Within DFT (r2SCAN), amorphous Cu₆₄La₂₃Mg₁₃ (remark: a learned potential made the glass) is found to have a specific electrical resistance at 300 K (Kubo-Greenwood) of 128 micro-ohm cm. Within r²SCAN with HSE06's shift, amorphous Ta50Ti26Hf24 oxide (remark: a learned potential made the glass) is found to have a computed Tauc-plot optical bandgap of 4.360 eV and an index of refraction (n) for 633 nm light of 2.194.